Computed values

Formula & System & Theory & Remark & Result \\
\hline
initially clean Pd(100) after adsorption of 19.8 Cl atoms per nm² & reaction HCl(g) → Cl(surface) + 1/2 H2(g), 1.21 nm² surface cell & r2SCAN+rVV10 & this method missed its lab check; a rebuilt layer, which a real surface needn't reach; its electronic state is in doubt; r2SCAN+rVV10's magnetism here may be an artefact & mean reaction energy (from zero up to this coverage) -0.34 eV \\
diamond(100)-(2×1), with one H on each dimer atom, after replacing 1.0 H per nm² by Cl & reaction H(surface) + 1/2 Cl2(g) → Cl(surface) + 1/2 H2(g), 1.01 nm² surface cell & HSE06//r2SCAN+rVV10 & r2SCAN+rVV10 missed its lab check on metals & mean reaction energy (from zero up to this coverage) -0.13 eV \\
Cl adsorbed on clean Si(111)-2×2 (adatom and rest-atom structure), 3.9 atoms/nm² & reaction Cl(g) → Cl(surface), 1.53 nm² surface cell & r2SCAN+rVV10 & this method missed its lab check on metals & mean reaction energy (from zero up to this coverage) -4.10 eV \\
Ir(111) precovered with 0.25 ML O at fcc hollow sites in a (2×2) arrangement, plus 7.9 adsorbed F per nm² & reaction 1/2 F2(g) → F(surface), 1.02 nm² surface cell & RPBE//r2SCAN+rVV10 & r2SCAN+rVV10 missed its lab check; a rebuilt layer, which a real surface needn't reach & mean reaction energy (from zero up to this coverage) -1.91 eV; mean reaction energy (from 3.9 per nm² up to this coverage) -1.65 eV \\
initially bare amorphous HfO2, after adsorbing 10.0 HCl per nm² & reaction HCl(g) → HCl(surface, split or whole), 1.20 nm² cell & HSE06//r2SCAN+rVV10 & not checked against measurements; a rebuilt layer, which a real surface needn't reach; one patch of a glass that a learned potential made & mean reaction energy (from 7.5 per nm² up to this coverage) -0.52 eV \\
sulfur-modified NiSi(010) (initially bare, 0.9 adsorbed S/nm², Pnma indexing with b as the smallest lattice constant) & reaction S(g) → S(surface), 1.13 nm² surface cell & r2SCAN+rVV10 & not checked against measurements; a rebuilt layer, which a real surface needn't reach; the starting surface has a lower form & mean reaction energy (from zero up to this coverage) -5.23 eV \\
Ge(110)–H (one H per surface Ge) after uptake of 8.8 O per nm² & reaction O(g) → O(surface), 1.36 nm² surface cell & HSE06//r2SCAN+rVV10 & r2SCAN+rVV10 missed its lab check on metals & mean reaction energy (from zero up to this coverage) -5.35 eV \\
rutile SnO2 with 3.1 substitutions per nm² (2 F for one O) on its originally clean (110) facet & reaction O(surface) + 2 HF(g) → 2 F(surface) + H2O(g), 1.29 nm² surface cell & r2SCAN+rVV10 & not checked against measurements; sensitive to the slab's thickness & mean reaction energy (from zero up to this coverage) -2.03 eV; mean reaction energy (from 2.3 per nm² up to this coverage) -1.66 eV \\
α-quartz SiO2(10-10) with 7.6 vicinal silanols per nm², after adsorbing 6.1 HF per nm² & reaction HF(g) → HF(surface, split or whole), 1.31 nm² surface cell & RPA@PBEsol//r2SCAN+rVV10 & not checked against measurements & mean reaction energy (from zero up to this coverage) -0.67 eV \\
(001) surface of monoclinic WO3, bare at first, after ligand exchange of 5.5 O per nm² at a ratio of 2 F per O & reaction O(surface) + F2(g) → 2 F(surface) + 1/2 O2(g), 1.08 nm² surface cell & r2SCAN+rVV10 & not checked against measurements; a rebuilt layer, which a real surface needn't reach & mean reaction energy (from zero up to this coverage) -3.92 eV \\
β-Si3N4(10-10) with 4.5 NH2 and 4.5 NH per nm², after adsorbing 4.5 HCl per nm² & reaction HCl(g) → HCl(surface, split or whole), 1.32 nm² surface cell & r2SCAN+rVV10 & not checked against measurements & mean reaction energy (from zero up to this coverage) -1.23 eV; mean reaction energy (from 3.0 per nm² up to this coverage) -1.08 eV \\
clean TiO2-terminated tetragonal SrTiO3(001) surface after substitution of 2.5 O nm⁻² by 2 F each & reaction O(surface) + 2 HF(g) → 2 F(surface) + H2O(g), 1.21 nm² surface cell & RPBE//r2SCAN+rVV10 & not checked against measurements & mean reaction energy (from zero up to this coverage) -2.10 eV; mean reaction energy (from 0.8 per nm² up to this coverage) -2.06 eV \\
Br-substituted H/4H-SiC(0001) (one H atop each outermost Si, 12.2 H per nm² replaced) & reaction H(surface) + 1/2 Br2(g) → Br(surface) + 1/2 H2(g), 0.98 nm² surface cell & HSE06//r2SCAN+rVV10 & r2SCAN+rVV10 missed its lab check on metals; a rebuilt layer, which a real surface needn't reach; on the hexagonally stacked one of this polytype's two terraces & mean reaction energy (from zero up to this coverage) -0.13 eV \\
Si0.5Ge0.5(100)-(2×1) with one H per dimer atom, after adsorption of 3.3 HF per nm² & reaction HF(g) → HF(surface, split or whole), 1.23 nm² surface cell & RPBE//r2SCAN+rVV10 & r2SCAN+rVV10 missed its lab check on metals; a rebuilt layer, which a real surface needn't reach; one random arrangement of the alloy & mean reaction energy (from 2.4 per nm² up to this coverage) -0.45 eV \\
bare anatase TiO2(001) after fluorine-for-oxygen substitution (10.9 O nm⁻² replaced, F:O exchange ratio 2:1) & reaction O(surface) + F2(g) → 2 F(surface) + 1/2 O2(g), 1.28 nm² surface cell & r2SCAN+rVV10 & not checked against measurements; a rebuilt layer, which a real surface needn't reach; the starting surface has a lower form & mean reaction energy (from zero up to this coverage) -4.68 eV \\
HCl-treated MoO3(010) (alpha phase, bare before treatment, 7.0 molecules adsorbed per nm²) & reaction HCl(g) → HCl(surface, split or whole), 1.29 nm² surface cell & r2SCAN+rVV10 & not checked against measurements; a rebuilt layer, which a real surface needn't reach; the slab may be too thin & mean reaction energy (from zero up to this coverage) -0.42 eV; mean reaction energy (from 5.4 per nm² up to this coverage) -0.70 eV \\
initially clean Rh(111) after adsorption of 12.1 Br atoms per nm² & reaction 1/2 Br2(g) → Br(surface), 0.75 nm² surface cell & rev-vdW-DF2//r2SCAN+rVV10 & r2SCAN+rVV10 missed its lab check; a rebuilt layer, which a real surface needn't reach; r2SCAN+rVV10's magnetism here may be an artefact & mean reaction energy (from zero up to this coverage) -1.22 eV; mean reaction energy (from 8.0 per nm² up to this coverage) -0.43 eV \\
initially bare amorphous Al2O3 surface after substitution of 2 Cl for each of 5.4 O atoms per nm² & reaction O(surface) + Cl2(g) → 2 Cl(surface) + 1/2 O2(g), 1.11 nm² surface cell & rev-vdW-DF2//r2SCAN+rVV10 & not checked against measurements; a rebuilt layer, which a real surface needn't reach; one patch of a glass that a learned potential made & mean reaction energy (from zero up to this coverage) -0.11 eV \\
F-modified m-ZrO2(001) with 7.5 nm⁻² bridge-bonded F, after 2:1 F-for-O substitution of 3.7 O nm⁻² & reaction O(surface) + 2 HF(g) → 2 F(surface) + H2O(g), 1.07 nm² surface cell & RPBE//r2SCAN+rVV10 & not checked against measurements & mean reaction energy (from zero up to this coverage) -1.18 eV; mean reaction energy (from 2.8 per nm² up to this coverage) -1.14 eV \\
Cl adsorbed on clean GaN(10-10), coverage 4.1 nm⁻² & reaction 1/2 Cl2(g) → Cl(surface), 0.99 nm² surface cell & rev-vdW-DF2//r2SCAN+rVV10 & not checked against measurements & mean reaction energy (from zero up to this coverage) -1.45 eV; mean reaction energy (from 2.0 per nm² up to this coverage) -1.53 eV \\
initially clean Ag(111) after adsorption of 6.9 H atoms per nm² & reaction 1/2 H2(g) → H(surface), 0.86 nm² surface cell & rev-vdW-DF2//r2SCAN+rVV10 & r2SCAN+rVV10 missed its lab check & mean reaction energy (from zero up to this coverage) 0.17 eV; mean reaction energy (from 4.6 per nm² up to this coverage) 0.17 eV \\
initially bare CoSi2(111), ending in a Si-Co-Si trilayer, after adsorbing 16.4 Cl per nm² & reaction Cl(g) → Cl(surface), 1.10 nm² cell & RPBE//r2SCAN+rVV10 & not checked against measurements; a rebuilt layer, which a real surface needn't reach; r2SCAN+rVV10's magnetism here may be an artefact & mean reaction energy (from zero up to this coverage) -2.45 eV \\
initially clean Mo(100) after adsorption of 5.1 Br atoms per nm² & reaction 1/2 Br2(g) → Br(surface), 0.79 nm² surface cell & rev-vdW-DF2//r2SCAN+rVV10 & r2SCAN+rVV10 missed its lab check; r2SCAN+rVV10's magnetism here may be an artefact & mean reaction energy (from zero up to this coverage) -2.95 eV; mean reaction energy (from 2.5 per nm² up to this coverage) -2.85 eV \\
fluorinated rutile GeO2(110) (5.6 terminal F/nm², 5.6 bridging F/nm²) after replacement of 0.9 O/nm² with 2 F each & reaction O(surface) + F2(g) → 2 F(surface) + 1/2 O2(g), 1.07 nm² surface cell & HSE06//r2SCAN+rVV10 & not checked against measurements; a rebuilt layer, which a real surface needn't reach; sensitive to the slab's thickness & mean reaction energy (from zero up to this coverage) -3.03 eV \\